{"compound": "hexagonal YPd₂Zn", "space_group": "P6₃/mmc", "method": "DFT-r2SCAN", "product of resistivity and electron mean free path along the least favourable axis [×10⁻¹⁶ Ω m²]": 17.8}